Relaxed structures from a DFT study of Ru(EtCp)2 adsorbed on Al-terminated RuAl(100) precovered with 1.9 (EtCp) per nm²

They can include metastable forms and reference structures, such as a clean host or a free molecule. Learned potentials proposed many of the starting structures, and made any amorphous part.

A slab (Al72C35H45Ru55), relaxed in rev-vdW-DF2 with the first 72 atoms held:
207
Lattice="12.6974 0 0 0 12.6974 0 0 0 32.5" pbc="T T F"
Al 0 0 6
Al 4.233 0 6
Al 8.465 0 6
Al 2.116 2.116 6
Al 6.349 2.116 6
Al 10.581 2.116 6
Al 0 4.233 6
Al 4.233 4.233 6
Al 8.465 4.233 6
Al 2.116 6.349 6
Al 6.349 6.349 6
Al 10.581 6.349 6
Al 0 8.465 6
Al 4.233 8.465 6
Al 8.465 8.465 6
Al 2.116 10.581 6
Al 6.349 10.581 6
Al 10.581 10.581 6
Ru 2.116 0 7.496
Ru 6.349 0 7.496
Ru 10.581 0 7.496
Ru 0 2.116 7.496
Ru 4.233 2.116 7.496
Ru 8.465 2.116 7.496
Ru 2.116 4.233 7.496
Ru 6.349 4.233 7.496
Ru 10.581 4.233 7.496
Ru 0 6.349 7.496
Ru 4.233 6.349 7.496
Ru 8.465 6.349 7.496
Ru 2.116 8.465 7.496
Ru 6.349 8.465 7.496
Ru 10.581 8.465 7.496
Ru 0 10.581 7.496
Ru 4.233 10.581 7.496
Ru 8.465 10.581 7.496
Al 0 0 8.993
Al 4.233 0 8.993
Al 8.465 0 8.993
Al 2.116 2.116 8.993
Al 6.349 2.116 8.993
Al 10.581 2.116 8.993
Al 0 4.233 8.993
Al 4.233 4.233 8.993
Al 8.465 4.233 8.993
Al 2.116 6.349 8.993
Al 6.349 6.349 8.993
Al 10.581 6.349 8.993
Al 0 8.465 8.993
Al 4.233 8.465 8.993
Al 8.465 8.465 8.993
Al 2.116 10.581 8.993
Al 6.349 10.581 8.993
Al 10.581 10.581 8.993
Ru 2.116 0 10.489
Ru 6.349 0 10.489
Ru 10.581 0 10.489
Ru 0 2.116 10.489
Ru 4.233 2.116 10.489
Ru 8.465 2.116 10.489
Ru 2.116 4.233 10.489
Ru 6.349 4.233 10.489
Ru 10.581 4.233 10.489
Ru 0 6.349 10.489
Ru 4.233 6.349 10.489
Ru 8.465 6.349 10.489
Ru 2.116 8.465 10.489
Ru 6.349 8.465 10.489
Ru 10.581 8.465 10.489
Ru 0 10.581 10.489
Ru 4.233 10.581 10.489
Ru 8.465 10.581 10.489
Al 4.214 0.004 11.968
Al 8.496 0.009 11.977
Al 2.139 2.112 11.968
Al 6.354 2.141 11.975
Al 10.561 2.101 11.985
Al 4.239 4.225 11.964
Al 8.464 4.228 11.97
Al 12.691 4.248 11.964
Al 10.583 6.323 11.959
Al 2.114 6.362 11.959
Al 6.352 6.356 11.97
Al 0.019 8.463 11.98
Al 4.228 8.467 11.977
Al 8.434 8.459 11.961
Al 2.112 10.585 11.972
Al 6.344 10.564 11.966
Al 10.589 10.611 11.978
Al 12.695 12.671 11.982
Ru 6.351 0.003 13.405
Ru 12.695 2.109 13.413
Ru 10.567 8.458 13.397
Ru 2.14 0.033 13.536
Ru 2.093 4.224 13.476
Ru 6.35 4.22 13.54
Ru 10.606 4.225 13.511
Ru 12.679 6.341 13.527
Ru 4.229 6.361 13.519
Ru 8.487 6.375 13.526
Ru 4.25 10.599 13.509
Ru 8.467 10.578 13.468
Ru 12.671 10.569 13.527
Ru 4.226 2.091 13.561
Ru 8.495 2.086 13.552
Ru 2.083 8.467 13.553
Ru 6.363 8.505 13.562
Ru 10.575 12.685 13.59
Al 8.497 4.226 14.748
Al 4.201 4.227 14.753
Al 2.096 6.327 14.764
Al 6.359 6.363 14.753
Al 4.223 8.493 14.811
Al 2.109 10.611 14.755
Al 0.021 0.019 14.865
Al 6.374 2.061 14.859
Al 10.59 6.374 14.884
Al 8.508 8.517 14.94
Al 10.659 2.121 14.992
Al 2.054 2.15 14.955
Al 12.693 4.203 14.97
Al 12.608 8.459 14.982
Al 10.561 10.522 14.988
Al 6.37 10.646 14.974
Al 8.418 12.642 14.958
Al 4.301 12.68 14.991
C 0.006 3.325 16.824
C 11.687 8.475 16.841
C 10.53 9.54 16.813
C 6.336 11.528 16.843
C 1.241 2.374 16.873
C 11.481 2.375 16.949
C 9.231 8.712 16.943
C 7.591 12.448 16.891
C 5.125 12.51 16.939
C 10.979 7.171 17.122
H 4.1 2.551 17.195
H 7.806 6.274 17.158
C 0.696 1.065 17.282
C 5.704 1.121 17.324
C 7.081 1.077 17.265
C 9.619 7.374 17.338
H 4.206 9.849 17.26
H 10.413 12.382 17.291
C 12.02 1.086 17.396
H 9.605 4.52 17.355
H 6.364 8.225 17.419
H 7.722 1.925 17.533
H 2.051 2.732 17.529
H 11.506 6.27 17.454
C 4.18 8.784 17.483
H 8.409 9.174 17.514
H 8.4 12.075 17.537
H 1.312 0.209 17.578
H 10.654 2.756 17.565
H 2.173 5.074 17.582
C 5.338 7.927 17.621
H 12.426 8.7 17.635
H 4.306 12.172 17.599
H 0.025 4.04 17.667
H 10.619 10.219 17.674
H 6.342 10.82 17.694
H 1.993 8.374 17.848
C 4.923 2.277 17.882
C 8.633 6.389 17.891
C 3.019 8.012 17.851
C 11.196 -0.001 18.002
H 5.585 3.16 17.953
C 4.872 6.632 18.027
C 9.181 5.013 18.246
H 5.491 5.751 18.196
C 3.442 6.678 18.177
H 11.834 11.815 18.18
C 2.552 5.522 18.523
H 8.388 4.363 18.648
H 8.163 6.858 18.776
H 0.713 6.627 18.946
H 3.164 4.742 19.002
H 9.985 5.074 18.995
H 2.352 10.738 19.019
H 3.595 1.144 19.192
H 9.828 1.261 19.157
C 10.53 0.43 19.317
C 4.335 1.953 19.262
C 1.368 5.88 19.42
H 0.759 4.989 19.63
Ru 4.383 8.115 19.554
H 3.827 2.829 19.693
H 2.04 12.289 19.846
H 9.964 12.29 19.753
H 5.124 1.635 19.96
C 2.348 11.244 19.997
H 4.479 11.65 20.003
H 11.283 0.757 20.051
H 1.72 6.299 20.374
H 6.414 9.922 20.64
H 1.577 10.763 20.617
C 3.728 11.17 20.653
C 5.557 9.322 20.941
C 4.193 9.779 20.969
C 5.59 7.954 21.367
C 3.389 8.677 21.422
H 6.477 7.33 21.454
H 2.31 8.69 21.553
H 3.716 11.756 21.591
C 4.245 7.553 21.662
H 3.933 6.574 22.017

A slab (Al72C35H45Ru55), relaxed in rev-vdW-DF2 with the first 72 atoms held:
207
Lattice="12.6974 0 0 0 12.6974 0 0 0 32.5" pbc="T T F"
Al 0 0 6
Al 4.233 0 6
Al 8.465 0 6
Al 2.116 2.116 6
Al 6.349 2.116 6
Al 10.581 2.116 6
Al 0 4.233 6
Al 4.233 4.233 6
Al 8.465 4.233 6
Al 2.116 6.349 6
Al 6.349 6.349 6
Al 10.581 6.349 6
Al 0 8.465 6
Al 4.233 8.465 6
Al 8.465 8.465 6
Al 2.116 10.581 6
Al 6.349 10.581 6
Al 10.581 10.581 6
Ru 2.116 0 7.496
Ru 6.349 0 7.496
Ru 10.581 0 7.496
Ru 0 2.116 7.496
Ru 4.233 2.116 7.496
Ru 8.465 2.116 7.496
Ru 2.116 4.233 7.496
Ru 6.349 4.233 7.496
Ru 10.581 4.233 7.496
Ru 0 6.349 7.496
Ru 4.233 6.349 7.496
Ru 8.465 6.349 7.496
Ru 2.116 8.465 7.496
Ru 6.349 8.465 7.496
Ru 10.581 8.465 7.496
Ru 0 10.581 7.496
Ru 4.233 10.581 7.496
Ru 8.465 10.581 7.496
Al 0 0 8.993
Al 4.233 0 8.993
Al 8.465 0 8.993
Al 2.116 2.116 8.993
Al 6.349 2.116 8.993
Al 10.581 2.116 8.993
Al 0 4.233 8.993
Al 4.233 4.233 8.993
Al 8.465 4.233 8.993
Al 2.116 6.349 8.993
Al 6.349 6.349 8.993
Al 10.581 6.349 8.993
Al 0 8.465 8.993
Al 4.233 8.465 8.993
Al 8.465 8.465 8.993
Al 2.116 10.581 8.993
Al 6.349 10.581 8.993
Al 10.581 10.581 8.993
Ru 2.116 0 10.489
Ru 6.349 0 10.489
Ru 10.581 0 10.489
Ru 0 2.116 10.489
Ru 4.233 2.116 10.489
Ru 8.465 2.116 10.489
Ru 2.116 4.233 10.489
Ru 6.349 4.233 10.489
Ru 10.581 4.233 10.489
Ru 0 6.349 10.489
Ru 4.233 6.349 10.489
Ru 8.465 6.349 10.489
Ru 2.116 8.465 10.489
Ru 6.349 8.465 10.489
Ru 10.581 8.465 10.489
Ru 0 10.581 10.489
Ru 4.233 10.581 10.489
Ru 8.465 10.581 10.489
Al 4.248 0.001 11.977
Al 2.125 2.131 11.953
Al 6.346 2.115 11.975
Al 10.572 2.097 11.962
Al 0.021 4.239 11.967
Al 4.236 4.204 11.986
Al 8.447 4.234 11.969
Al 6.374 6.345 11.971
Al 2.09 6.354 11.966
Al 10.571 6.374 11.974
Al 0.003 8.463 11.969
Al 4.226 8.486 11.964
Al 8.468 8.454 11.969
Al 2.119 10.565 11.966
Al 6.347 10.587 11.966
Al 10.584 10.588 11.973
Al 8.459 12.696 11.976
Al 12.681 12.689 11.953
Ru 10.575 4.233 13.411
Ru 4.227 6.349 13.4
Ru 2.119 12.687 13.45
Ru 8.491 2.124 13.51
Ru 12.669 2.128 13.475
Ru 2.108 4.246 13.535
Ru 6.373 4.266 13.526
Ru 12.693 6.325 13.525
Ru 6.323 8.436 13.5
Ru 2.141 8.472 13.545
Ru 10.58 8.454 13.543
Ru 0.016 10.588 13.529
Ru 4.226 10.558 13.539
Ru 8.464 10.586 13.524
Ru 10.593 0.031 13.566
Ru 4.231 2.128 13.557
Ru 8.453 6.313 13.571
Ru 6.32 12.694 13.568
Al 2.078 2.106 14.727
Al 0.056 0.035 14.79
Al 8.46 0.016 14.809
Al 6.37 2.156 14.764
Al 0.021 8.446 14.757
Al 8.435 8.449 14.759
Al 6.337 10.543 14.772
Al 10.588 10.589 14.773
Al 4.256 4.294 14.942
Al 2.144 6.341 14.854
Al 10.591 6.292 14.872
Al 2.135 10.625 14.889
Al 4.148 12.691 14.879
Al 10.598 2.178 14.988
Al 8.522 4.199 14.99
Al 12.649 4.207 14.954
Al 6.285 6.348 15.007
Al 4.234 8.388 14.973
C 10.607 3.061 16.841
C 5.322 6.374 16.839
C 9.342 3.975 16.945
C 11.817 4.064 16.862
C 4.401 5.11 16.865
C 4.33 7.585 16.917
C 2.632 11.083 17.144
H 2.461 2.794 17.187
C 11.205 5.367 17.231
C 3.072 5.622 17.236
H 8.158 6.635 17.213
H 1.564 8.591 17.22
H 3.054 10.084 17.242
C 3.416 12.297 17.239
H 8.641 1.23 17.254
C 3.021 6.998 17.299
C 9.833 5.296 17.356
H 0.439 10.756 17.43
C 1.282 11.446 17.387
H 4.495 12.322 17.42
C 8.7 0.17 17.5
C 2.538 0.666 17.542
H 4.769 4.304 17.522
H 2.216 4.991 17.503
H 11.778 6.252 17.525
H 10.922 12.492 17.512
C 1.216 0.15 17.567
H 8.52 3.576 17.563
H 12.617 3.764 17.565
H 4.665 8.39 17.592
H 4.026 2.182 17.71
H 10.664 2.383 17.716
H 5.986 6.374 17.722
H 7.049 8.959 17.698
C 9.918 12.118 17.695
H 0.319 0.729 17.798
H 6.548 12.287 17.829
C 2.943 2.068 17.876
C 8.972 6.387 17.919
H 0.977 7.068 17.897
C 1.848 7.744 17.872
C 7.598 12.006 17.856
H 9.579 7.303 18.043
C 9.554 10.798 18.123
C 8.121 10.724 18.238
H 10.244 9.982 18.341
C 7.334 9.507 18.62
H 6.659 1.942 18.831
H 5.362 10.423 18.897
H 7.674 5.122 19.127
H 8 8.834 19.18
C 2.581 2.467 19.314
C 8.349 5.978 19.26
C 2.12 8.262 19.293
H 2.971 8.956 19.315
C 6.08 9.792 19.445
H 1.493 2.429 19.471
H 2.925 3.489 19.532
H 6.094 3.453 19.592
Ru 8.882 12.279 19.593
H 7.755 6.797 19.691
H 1.242 8.798 19.685
H 5.565 8.855 19.703
C 6.514 2.456 19.794
H 3.049 1.78 20.035
H 8.57 3.119 19.952
H 9.125 5.693 19.987
H 2.346 7.424 19.97
H 5.76 1.891 20.364
H 6.342 10.316 20.377
C 7.836 2.563 20.556
H 10.646 1.65 20.679
C 8.449 1.25 20.943
C 9.858 0.96 20.974
C 7.767 0.074 21.411
C 10.04 12.317 21.446
H 7.679 3.161 21.474
H 6.69 12.659 21.511
H 10.991 11.808 21.577
C 8.743 11.767 21.716
H 8.538 10.769 22.094

A slab (Al72C35H45Ru55), relaxed in rev-vdW-DF2 with the first 72 atoms held:
207
Lattice="12.6974 0 0 0 12.6974 0 0 0 32.5" pbc="T T F"
Al 0 0 6
Al 4.233 0 6
Al 8.465 0 6
Al 2.116 2.116 6
Al 6.349 2.116 6
Al 10.581 2.116 6
Al 0 4.233 6
Al 4.233 4.233 6
Al 8.465 4.233 6
Al 2.116 6.349 6
Al 6.349 6.349 6
Al 10.581 6.349 6
Al 0 8.465 6
Al 4.233 8.465 6
Al 8.465 8.465 6
Al 2.116 10.581 6
Al 6.349 10.581 6
Al 10.581 10.581 6
Ru 2.116 0 7.496
Ru 6.349 0 7.496
Ru 10.581 0 7.496
Ru 0 2.116 7.496
Ru 4.233 2.116 7.496
Ru 8.465 2.116 7.496
Ru 2.116 4.233 7.496
Ru 6.349 4.233 7.496
Ru 10.581 4.233 7.496
Ru 0 6.349 7.496
Ru 4.233 6.349 7.496
Ru 8.465 6.349 7.496
Ru 2.116 8.465 7.496
Ru 6.349 8.465 7.496
Ru 10.581 8.465 7.496
Ru 0 10.581 7.496
Ru 4.233 10.581 7.496
Ru 8.465 10.581 7.496
Al 0 0 8.993
Al 4.233 0 8.993
Al 8.465 0 8.993
Al 2.116 2.116 8.993
Al 6.349 2.116 8.993
Al 10.581 2.116 8.993
Al 0 4.233 8.993
Al 4.233 4.233 8.993
Al 8.465 4.233 8.993
Al 2.116 6.349 8.993
Al 6.349 6.349 8.993
Al 10.581 6.349 8.993
Al 0 8.465 8.993
Al 4.233 8.465 8.993
Al 8.465 8.465 8.993
Al 2.116 10.581 8.993
Al 6.349 10.581 8.993
Al 10.581 10.581 8.993
Ru 2.116 0 10.489
Ru 6.349 0 10.489
Ru 10.581 0 10.489
Ru 0 2.116 10.489
Ru 4.233 2.116 10.489
Ru 8.465 2.116 10.489
Ru 2.116 4.233 10.489
Ru 6.349 4.233 10.489
Ru 10.581 4.233 10.489
Ru 0 6.349 10.489
Ru 4.233 6.349 10.489
Ru 8.465 6.349 10.489
Ru 2.116 8.465 10.489
Ru 6.349 8.465 10.489
Ru 10.581 8.465 10.489
Ru 0 10.581 10.489
Ru 4.233 10.581 10.489
Ru 8.465 10.581 10.489
Al 8.476 0.002 11.975
Al 12.687 0.025 11.97
Al 2.087 2.126 11.966
Al 6.366 2.117 11.969
Al 10.576 2.092 11.992
Al 0.025 4.233 11.978
Al 8.445 4.226 11.969
Al 4.241 4.254 11.98
Al 6.341 6.34 11.964
Al 2.111 6.35 11.97
Al 10.589 6.375 11.965
Al -0.001 8.445 11.975
Al 4.237 8.455 11.968
Al 8.476 8.469 11.966
Al 2.131 10.585 11.965
Al 6.347 10.585 11.97
Al 10.554 10.583 11.977
Al 4.24 12.673 11.955
Ru 4.228 2.113 13.398
Ru 10.585 4.243 13.406
Ru 12.692 10.595 13.409
Ru 2.115 0.014 13.476
Ru 6.337 0.02 13.523
Ru 0 2.099 13.547
Ru 8.441 2.148 13.53
Ru 2.126 4.221 13.512
Ru 6.357 4.203 13.545
Ru 8.485 6.32 13.49
Ru 2.114 8.491 13.496
Ru 6.348 8.461 13.514
Ru 4.206 10.593 13.541
Ru 8.475 10.58 13.543
Ru 10.609 0.013 13.566
Ru 4.234 6.311 13.553
Ru 12.668 6.364 13.556
Ru 10.614 8.451 13.558
Al 8.468 0.035 14.762
Al 4.213 0.052 14.845
Al 6.378 6.325 14.764
Al 2.098 6.355 14.753
Al 8.48 8.432 14.759
Al 4.217 8.455 14.779
Al 6.336 10.586 14.777
Al 2.14 2.12 14.929
Al 12.675 4.215 14.859
Al 2.073 10.625 14.948
Al 10.631 10.572 14.872
Al 6.273 2.125 15.006
Al 10.57 2.193 14.964
Al 4.229 4.147 15.003
Al 8.507 4.229 15.001
Al 10.561 6.296 14.976
Al 0.049 8.551 14.968
Al 0.037 12.66 14.976
C 4.17 3.197 16.831
C 9.451 4.255 16.837
C 1.228 10.664 16.81
C 5.391 2.209 16.927
C 2.904 2.294 16.894
C 10.466 3.069 16.861
C 10.337 5.52 16.943
C 0.29 9.422 16.876
C 0.266 11.881 16.936
H 0.174 6.775 17.112
H 10.157 0.127 17.23
C 4.758 0.878 17.151
C 3.384 0.963 17.224
C 11.773 3.692 17.207
C 11.677 9.955 17.302
H 4.072 10.648 17.264
H 8.064 1.432 17.377
C 11.664 5.061 17.36
H 6.771 11.109 17.419
C 11.682 11.332 17.401
H 5.317 12.683 17.44
H 2.732 0.116 17.459
H 2.064 2.652 17.508
H 12.65 3.112 17.508
H 1.868 4.955 17.477
H 9.923 6.352 17.539
H 0.673 8.636 17.547
C 4.838 9.925 17.532
H 0.628 0.024 17.554
H 10.19 2.278 17.576
H 5.98 5.876 17.579
H 10.849 9.317 17.625
C 6.262 10.157 17.573
H 4.187 3.888 17.697
H 8.759 4.194 17.695
H 1.938 10.645 17.658
H 6.777 3.598 17.824
C 12.693 6.007 17.887
H 3.635 8.063 17.936
C 4.61 8.546 17.874
C 6.891 8.924 17.969
H 8.965 10.76 18.019
C 10.607 12.179 18.01
C 6.357 2.603 18.05
H 7.96 8.761 18.102
C 5.88 7.926 18.159
C 7.486 1.613 18.301
C 1.328 5.409 18.324
C 6.124 6.485 18.497
H 7.094 0.644 18.648
H 11.096 0.188 18.707
H 1.973 6.193 18.75
H 12.231 6.56 18.727
C 9.52 11.391 18.73
H 7.184 6.361 18.777
H 5.772 2.722 18.988
H 8.191 1.981 19.063
H 1.198 4.631 19.092
H 8.798 12.059 19.217
H 4.159 6.01 19.321
Ru 5.543 9.621 19.55
H 9.95 10.73 19.498
C 5.22 5.934 19.599
H 2.103 9.452 19.618
H 5.438 4.875 19.789
H 2.923 11.875 19.894
H 0.841 10.571 20.171
H 5.366 6.5 20.53
C 1.796 10.104 20.45
H 5.559 12.367 20.543
C 2.859 11.164 20.736
C 5.466 11.338 20.886
C 4.231 10.613 21.003
H 1.616 9.469 21.331
C 6.544 10.48 21.287
H 7.599 10.743 21.31
C 4.562 9.297 21.482
H 2.548 11.763 21.612
H 3.852 8.495 21.672
C 5.981 9.216 21.659
H 6.533 8.35 22.017

A slab (Al72C35H45Ru55), relaxed in rev-vdW-DF2 with the first 72 atoms held:
207
Lattice="12.6974 0 0 0 12.6974 0 0 0 32.5" pbc="T T F"
Al 0 0 6
Al 4.233 0 6
Al 8.465 0 6
Al 2.116 2.116 6
Al 6.349 2.116 6
Al 10.581 2.116 6
Al 0 4.233 6
Al 4.233 4.233 6
Al 8.465 4.233 6
Al 2.116 6.349 6
Al 6.349 6.349 6
Al 10.581 6.349 6
Al 0 8.465 6
Al 4.233 8.465 6
Al 8.465 8.465 6
Al 2.116 10.581 6
Al 6.349 10.581 6
Al 10.581 10.581 6
Ru 2.116 0 7.496
Ru 6.349 0 7.496
Ru 10.581 0 7.496
Ru 0 2.116 7.496
Ru 4.233 2.116 7.496
Ru 8.465 2.116 7.496
Ru 2.116 4.233 7.496
Ru 6.349 4.233 7.496
Ru 10.581 4.233 7.496
Ru 0 6.349 7.496
Ru 4.233 6.349 7.496
Ru 8.465 6.349 7.496
Ru 2.116 8.465 7.496
Ru 6.349 8.465 7.496
Ru 10.581 8.465 7.496
Ru 0 10.581 7.496
Ru 4.233 10.581 7.496
Ru 8.465 10.581 7.496
Al 0 0 8.993
Al 4.233 0 8.993
Al 8.465 0 8.993
Al 2.116 2.116 8.993
Al 6.349 2.116 8.993
Al 10.581 2.116 8.993
Al 0 4.233 8.993
Al 4.233 4.233 8.993
Al 8.465 4.233 8.993
Al 2.116 6.349 8.993
Al 6.349 6.349 8.993
Al 10.581 6.349 8.993
Al 0 8.465 8.993
Al 4.233 8.465 8.993
Al 8.465 8.465 8.993
Al 2.116 10.581 8.993
Al 6.349 10.581 8.993
Al 10.581 10.581 8.993
Ru 2.116 0 10.489
Ru 6.349 0 10.489
Ru 10.581 0 10.489
Ru 0 2.116 10.489
Ru 4.233 2.116 10.489
Ru 8.465 2.116 10.489
Ru 2.116 4.233 10.489
Ru 6.349 4.233 10.489
Ru 10.581 4.233 10.489
Ru 0 6.349 10.489
Ru 4.233 6.349 10.489
Ru 8.465 6.349 10.489
Ru 2.116 8.465 10.489
Ru 6.349 8.465 10.489
Ru 10.581 8.465 10.489
Ru 0 10.581 10.489
Ru 4.233 10.581 10.489
Ru 8.465 10.581 10.489
Al 4.255 0.018 11.987
Al 12.668 0.002 11.966
Al 2.129 2.143 11.974
Al 6.326 2.109 11.973
Al 10.59 2.108 11.955
Al 0.008 4.233 11.969
Al 4.227 4.202 11.979
Al 8.461 4.243 11.957
Al 6.379 6.346 11.964
Al 10.585 6.347 11.965
Al 2.098 6.352 11.983
Al 0.005 8.449 11.957
Al 4.227 8.488 11.961
Al 8.455 8.471 11.969
Al 2.124 10.562 11.963
Al 6.356 10.582 11.971
Al 10.57 10.591 11.962
Al 8.464 12.681 11.982
Ru 2.111 0.003 13.406
Ru 4.247 6.353 13.403
Ru 6.328 0.013 13.545
Ru 0.012 2.086 13.522
Ru 8.452 2.097 13.462
Ru 2.145 4.243 13.531
Ru 6.321 4.235 13.502
Ru 10.581 4.236 13.513
Ru 6.326 8.435 13.523
Ru 2.126 8.473 13.535
Ru 10.579 8.464 13.495
Ru 0.024 10.585 13.469
Ru 4.211 10.591 13.502
Ru 4.233 2.125 13.595
Ru 8.443 6.338 13.571
Ru 0.036 6.351 13.565
Ru 8.466 10.617 13.569
Ru 10.589 12.691 13.572
Al 10.564 2.124 14.747
Al 6.313 10.574 14.749
Al 0.029 4.208 14.765
Al 8.436 4.176 14.765
Al 10.592 6.357 14.764
Al 0.005 8.495 14.776
Al 8.456 8.478 14.764
Al 10.621 10.565 14.774
Al 8.453 0.073 14.948
Al 2.107 2.088 14.874
Al 6.378 2.136 14.871
Al 4.219 8.447 14.871
Al 4.23 4.286 15.01
Al 6.293 6.312 14.96
Al 2.211 6.36 14.979
Al 2.127 10.611 14.964
Al 0.064 12.644 14.95
Al 4.14 12.686 14.978
C 4.271 5.268 16.831
C 2.114 11.49 16.818
C 5.563 6.125 16.932
C 3.099 6.322 16.853
C 0.856 12.429 16.865
C 3.332 12.462 16.931
H 5.988 0.545 17.176
C 8.241 0.538 17.223
H 11.082 0.733 17.19
C 6.916 1.112 17.206
C 3.78 7.625 17.174
H 6.979 8.52 17.194
C 1.393 1.046 17.277
C 7.037 2.505 17.341
C 5.145 7.457 17.347
H 0.508 9.729 17.296
H 5.193 10.314 17.321
C 2.764 1.047 17.383
H 4.391 2.426 17.376
H 6.223 3.224 17.429
C 9.154 1.618 17.504
C 8.425 2.81 17.514
H 6.387 5.695 17.527
H 9.536 5.954 17.528
H 3.236 8.521 17.492
C 12.259 9.25 17.537
H 8.432 12.191 17.497
H 0.775 1.896 17.584
H 2.336 6.074 17.617
H 10.817 10.99 17.627
H 0.075 12.065 17.554
H 4.134 12.09 17.587
H 11.126 2.426 17.708
H 8.836 3.802 17.704
H 4.197 4.618 17.717
H 0.128 7.082 17.749
C 10.995 9.918 17.72
H 2.115 10.813 17.698
C 12.055 7.849 17.799
C 10.6 1.467 17.861
C 6.129 8.44 17.904
C 3.549 2.141 18.025
H 2.913 3.037 18.119
C 10.025 8.928 18.095
H 11.726 4.988 18.249
C 10.674 7.645 18.153
C 5.597 9.83 18.226
H 8.971 9.115 18.293
C 10.015 6.331 18.457
H 6.39 10.479 18.63
H 6.56 7.976 18.813
C 10.975 5.274 19.004
H 4.78 9.793 18.964
H 9.187 6.501 19.167
C 10.801 1.01 19.315
H 10.436 4.363 19.299
H 4.749 0.875 19.353
C 4.079 1.744 19.411
H 10.308 0.041 19.489
H 11.873 0.894 19.541
Ru 11.611 8.998 19.602
H 4.647 2.574 19.858
H 11.512 5.659 19.884
H 10.369 1.739 20.017
H 3.248 1.489 20.085
H 8.407 8.614 20.604
H 1.392 10.102 20.714
C 0.425 9.705 21.016
H 11.817 11.534 21.067
H 0.827 7.501 21.238
C 11.92 10.46 21.198
C 0.125 8.33 21.288
H 9.212 10.89 21.401
C 11.434 8.243 21.64
C 10.864 9.562 21.583
C 8.405 8.896 21.667
H 10.905 7.332 21.909
H 7.402 9.263 21.926
C 9.463 9.964 21.944
H 8.586 7.985 22.256
H 9.44 10.226 23.018
